Crystal, Symmetry, System, Theory, Remark, Result
hexagonal Ba2CuZn, #194, -, HSE06 hybrid DFT, -, electronic density of states near the Fermi level (within about 0.4 eV) 0.709 states/eV per atom
orthorhombic Mo2TaW5, #55, "neutral vacant W site (site 3 of 3), 32-site supercell", r2SCAN meta-GGA, -, electronic density of states near the Fermi level (within about 0.4 eV) 0.483 states/eV per atom
tetragonal IrLaNSi, #129, "Bi atom occupying an Ir lattice site, 1/8 substitution", r²SCAN+rVV10, -, electronic density of states near the Fermi level (within about 0.4 eV) 0.331 states/eV per atom
NiCo2O4, Imma, "neutral Co-on-Ni antisite, 28-atom cell", DFT (PBEsol), doubtful, electronic density of states near the Fermi level (within about 0.4 eV) 0.533 states/eV per atom; spin polarization P close to the Fermi level -58.04 %; total spin moment per cell 9 Bohr magnetons; maximum atom-resolved spin moment 2.226 Bohr magnetons
tetragonal Fe2Se2Tl, #139, -, r2SCAN meta-GGA, doubtful: the cell's symmetry or starting geometry may have kept it from a lower structure, electronic density of states near the Fermi level (within about 0.4 eV) 0.568 states/eV per atom; spin polarization P close to the Fermi level -74.93 %
full-Heusler Co2GeMn, -, "Sb atom occupying a Mn lattice site, 1/8 substitution", optB86b-vdW, -, electronic density of states near the Fermi level (within about 0.4 eV) 0.437 states/eV per atom; spin polarization P close to the Fermi level 35.04 %; maximum atom-resolved spin moment 3.120 Bohr magnetons
γ'-CMo, -, -, r2SCAN meta-GGA, -, electronic density of states near the Fermi level (within about 0.4 eV) 0.384 states/eV per atom
orthorhombic ordered In0.5Ga1.5NAs, #35, -, r²SCAN+SOC, -, electronic density of states near the Fermi level (within about 0.4 eV) 0.107 states/eV per atom
La4OsRhFe2Si8, Cm, -, DFT (PBEsol), -, electronic density of states near the Fermi level (within about 0.4 eV) 0.547 states/eV per atom; mixing energy relative to La2OsFeSi4 and La2RhFeSi4 in the Amm2 structure -2.676 meV/atom
ScPdGe, P31m, "As substituting for Ge (next to 6 Pd and 3 Sc), 1 in 9", DFT (PBEsol), -, electronic density of states near the Fermi level (within about 0.4 eV) 0.555 states/eV per atom
hexagonal Sb2Te, -, "Ga atom occupying a Sb lattice site (site 2 of 3), 1/24 substitution", vdW-DF-cx, -, electronic density of states near the Fermi level (within about 0.4 eV) 0.223 states/eV per atom
hexagonal ordered W0.2Mo0.8N, #187, "O atom occupying a N lattice site (site 3 of 3), 1/20 substitution", r2SCAN meta-GGA, -, electronic density of states near the Fermi level (within about 0.4 eV) 0.521 states/eV per atom
rhombohedral Al7La3Mg2, #166, -, optB88-vdW, -, electronic density of states near the Fermi level (within about 0.4 eV) 0.462 states/eV per atom
trigonal Al2C2Ta3Zr, #156, "neutral Ta on the Al site (next to 6 Al and 6 Ta), 32-site supercell", HSE06 hybrid DFT, "doubtful: the average over energy may be far from the value at the Fermi level itself, and can even change the other way", electronic density of states near the Fermi level (within about 0.4 eV) 0.269 states/eV per atom
rhombohedral Au4Mg2SrY, #166, "neutral vacant Mg site, 32-site supercell", r²SCAN+SOC, -, electronic density of states near the Fermi level (within about 0.4 eV) 0.468 states/eV per atom
Hf2Ni9Al, P4/mmm, "neutral Al vacancy, 48-atom cell", r2SCAN meta-GGA, -, electronic density of states near the Fermi level (within about 0.4 eV) 0.565 states/eV per atom; spin polarization P close to the Fermi level -38.14 %; total spin moment per cell 4.504 Bohr magnetons; maximum atom-resolved spin moment 0.491 Bohr magnetons
orthorhombic Al3Ni5, #65, "Cu atom occupying an Al lattice site (next to 4 Al and 8 Ni), 1/12 substitution", DFT (PBEsol), -, electronic density of states near the Fermi level (within about 0.4 eV) 0.402 states/eV per atom
rhombohedral Au2CuSn, #160, -, HSE06 hybrid DFT, -, electronic density of states near the Fermi level (within about 0.4 eV) 0.272 states/eV per atom; VRH shear modulus G 9.73 GPa; E_VRH 28.17 GPa; elastic modulus C11 120.5 GPa; elastic modulus C12 86.35 GPa; elastic modulus C13 67.50 GPa
NbTe2, P63/mmc, -, rVV10, -, electronic density of states near the Fermi level (within about 0.4 eV) 0.700 states/eV per atom
monoclinic Hf2Ni2Si3, #11, "As atom occupying a Si lattice site (3-fold site), 1/12 substitution", HSE06 hybrid DFT, -, electronic density of states near the Fermi level (within about 0.4 eV) 0.281 states/eV per atom
MgHf4S8, C2/m, "neutral Hf vacancy (site 2 of 2), 26-atom cell", HSE06 hybrid DFT, -, electronic density of states near the Fermi level (within about 0.4 eV) 0.001 states/eV per atom
AgCu7, Cmmm, "neutral Cu vacancy (site 3 of 3), 32-atom cell", DFT (PBEsol), -, electronic density of states near the Fermi level (within about 0.4 eV) 0.301 states/eV per atom
orthorhombic Ag2Au, #70, "Pd atom occupying an Au lattice site, 1/8 substitution", HSE06 hybrid DFT, -, electronic density of states near the Fermi level (within about 0.4 eV) 0.253 states/eV per atom
monoclinic La4PtRhTe2, #10, -, optB88-vdW, -, electronic density of states near the Fermi level (within about 0.4 eV) 0.597 states/eV per atom
hexagonal N2PbTi4Zn, #187, "neutral vacant N site, 32-site supercell", rVV10, -, electronic density of states near the Fermi level (within about 0.4 eV) 0.694 states/eV per atom
cubic AgCu4Ti, #216, "neutral Ag on the Cu site, 24-site supercell", r2SCAN meta-GGA, -, electronic density of states near the Fermi level (within about 0.4 eV) 0.573 states/eV per atom
Ca2Ir4InGe3, C222, "Co substituting for Ir (site 1 of 3), 1 in 12", DFT (PBEsol), -, electronic density of states near the Fermi level (within about 0.4 eV) 0.445 states/eV per atom
rhombohedral N4VZr3, #166, -, DFT (PBEsol), -, electronic density of states near the Fermi level (within about 0.4 eV) 0.503 states/eV per atom
Ca2Ni, P-1, -, r2SCAN meta-GGA, -, electronic density of states near the Fermi level (within about 0.4 eV) 0.770 states/eV per atom
hexagonal Hf4InN2Zn, #187, "Ni atom occupying a Zn lattice site, 1/4 substitution", HSE06 hybrid DFT, -, electronic density of states near the Fermi level (within about 0.4 eV) 0.248 states/eV per atom
orthorhombic CNNb2, #44, "S atom occupying a N lattice site, 12.5% S substitution", DFT (PBEsol), -, electronic density of states near the Fermi level (within about 0.4 eV) 0.476 states/eV per atom
tetragonal BaGaMg, #129, -, DFT-LDA, -, electronic density of states near the Fermi level (within about 0.4 eV) 0.767 states/eV per atom